Calculated properties

Compound & Symmetry & Method & Remark & Formation energy [eV per atom] \\
\hline
AlB2-type ThNi2 & - & MACE-MPA-0 (machine-learned potential) & - & -0.43 \\
ScAl3B2N6 & P3m1 & PET-OMAD-S (machine-learned potential) & doubtful: it includes the strain energy of another functional's geometry & -1.08 \\